Pr-substituted m-phase ZrO2 (P21/c) with a Pr cation fraction of 6.25% and a compensating O-vacancy fraction of 1.56% (stress-free, one quasi-random Zr30Pr2O63 cell) was studied in r2SCAN+rVV10, where its mean net Bader charge of O equals -1.34 e.